First-principles data

Calculations on a substitutional Zn impurity at the Si site (Zn_Si) in 4H-carborundum (at the h site of Si, total magnetic moment 3 μ_B for q = +1 and 2 μ_B for q = 0) with HISS (remark: the spin is unsure; such values missed their lab check) yield a vertical emission energy for recombination of a conduction band electron with the defect in charge state +1 of 2.85 eV, a vertical optical transition energy for electron ionization at q = 0 of 3.66 eV and a vertical absorption energy for exciting a valence band electron to the defect at charge +1 of 0.83 eV.
With DFT (r2SCAN), we obtain for a defect pair of a substitutional W impurity at the Hf site and interstitial H (W_Hf–Hᵢ) in monoclinic hafnium(IV) oxide (net magnetization 1 μB (q = +2), 2 μB (q = +1), metastable geometry for q = +1) (remark: the spin is unsure; the pair isn't bound at some charges; such energies were too low in their lab check) a vertical emission energy for recombination of a conduction band electron with the defect in charge state +2 of 1.07 eV and a vertical optical transition energy for electron ionization at q = +1 of 2.88 eV.
With hybrid DFT (HSE06), we obtain for a defect pair of a substitutional Hf impurity at the Ga site and a vacancy on the Ga sublattice (Hf_Ga–V_Ga) in beta-gallium sesquioxide (C2/m, monoclinic) (Ga sites with 4 O ligands, mean bond length 1.84 Å, and 4 O ligands, mean bond length 1.84 Å, net spin moment 1 μB when the charge is -1 and 0 μB when it is -2, metastable geometry at charge -2) (remark: it has rearranged away from the named sites; one charge is never the lowest (negative U); such energies were too low in their lab check) a vertical emission energy for recombination of a conduction band electron with the defect in charge state -1 of 0.68 eV and a vertical optical transition energy for electron ionization at q = -2 of 3.16 eV.
Calculations on a substitutional N impurity at the S site (N_S) in 2H-moly disulfide (P6₃/mmc, hexagonal) (M_tot = 1 μ_B at q = 0, M_tot = 0 μ_B at q = -1) with DD-r2SCAN (remark: such values missed their lab check) yield a vertical emission energy for recombination of a conduction band electron with the defect in charge state 0 of 1.08 eV, a vertical optical transition energy for electron ionization at q = -1 of 1.13 eV, a vertical emission energy for radiative capture of a hole by the defect in charge state -1 of 0.24 eV and a vertical absorption energy for exciting a valence band electron to the defect at charge 0 of 0.28 eV.
With DD-r2SCAN, we obtain for a substitutional Cd impurity at the Zr site (Cd_Zr) in monoclinic zirconium(IV) oxide (M_tot = 1 μ_B at q = -1, M_tot = 0 μ_B at q = -2) (remark: one charge is never the lowest (negative U); the host also self-traps holes; such values missed their lab check) a vertical emission energy for radiative capture of a hole by the defect in charge state -2 of 0.41 eV and a vertical absorption energy for exciting a valence band electron to the defect at charge -1 of 2.81 eV.
Calculations on P on N's site next to a vacancy of N in wurtzite GaN (P63mc) (net spin 1 μB at charge +2 and 0 μB at charge +1) with hybrid DFT (HSE06) (remark: one charge is never the lowest (negative U); such energies were too low in their lab check) yield a vertical emission energy for recombination of a conduction band electron with the defect in charge state +2 of 1.97 eV and a vertical absorption energy for exciting a valence band electron to the defect at charge +2 of 1.24 eV.
With DFT (r2SCAN), we obtain for a defect pair of a substitutional C impurity at the O site and interstitial Cu (C_O–Cuᵢ) in alpha-quartz silicon(IV) oxide (P3₂21, trigonal) (M_tot = 2 μ_B at q = +1, M_tot = 1 μ_B at q = 0) (remark: the spin is unsure; such energies were too low in their lab check) a vertical emission energy for recombination of a conduction band electron with the defect in charge state +1 of 2.96 eV, a vertical optical transition energy for electron ionization at q = 0 of 5.35 eV, a vertical emission energy for radiative capture of a hole by the defect in charge state 0 of 1.26 eV and a vertical absorption energy for exciting a valence band electron to the defect at charge +1 of 3.65 eV.
With HISS, we obtain for Co on Ti's site in anatase TiO2 (I41/amd) (net spin 3 μB at charge +2 and 2 μB at charge +1, in a metastable form at charge +1) (remark: the same atoms are lower as another defect; the spin is unsure; the host also self-traps holes; such values missed their lab check) a vertical emission energy for radiative capture of a hole by the defect in charge state +1 of 0.35 eV and a vertical absorption energy for exciting a valence band electron to the defect at charge +2 of 2.08 eV.
With HISS, we obtain for Hg on Sn's site in rutile SnO2 (P42/mnm) (net spin 1 μB at charge +1 and 2 μB at charge 0) (remark: such values missed their lab check) a vertical emission energy for recombination of a conduction band electron with the defect in charge state +1 of 1.98 eV, a vertical optical transition energy for electron ionization at q = 0 of 4.02 eV and a vertical absorption energy for exciting a valence band electron to the defect at charge +1 of 2.07 eV.
Calculations on a defect pair of a Be substitutional and a C vacancy (Be_C–V_C) in diamond (carbon) (M_tot = 1 μ_B at q = +1, M_tot = 0 μ_B at q = 0) with hybrid DFT (HSE06) (remark: such energies were too low in their lab check) yield a vertical emission energy for recombination of a conduction band electron with the defect in charge state +1 of 5.07 eV and a vertical absorption energy for exciting a valence band electron to the defect at charge +1 of 0.23 eV.
With DD-r2SCAN, we obtain for Tc on Zn's site in wurtzite ZnO (P63mc) (net spin 2 μB at charge +3 and 1 μB at charge +2) (remark: the spin is unsure; such values missed their lab check) a vertical emission energy for recombination of a conduction band electron with the defect in charge state +3 of 0.70 eV, a vertical optical transition energy for electron ionization at q = +2 of 2.48 eV, a vertical emission energy for radiative capture of a hole by the defect in charge state +2 of 0.87 eV and a vertical absorption energy for exciting a valence band electron to the defect at charge +3 of 2.65 eV.
With DFT (r2SCAN), we obtain for the Te self-interstitial (Teᵢ) in zinc-blende cadmium(II) telluride (F-43m, cubic) (M_tot = 1 μ_B at q = +1, M_tot = 0 μ_B at q = 0) (remark: such energies were too low in their lab check) a vertical emission energy for recombination of a conduction band electron with the defect in charge state +1 of 0.76 eV and a vertical absorption energy for exciting a valence band electron to the defect at charge +1 of 0.41 eV.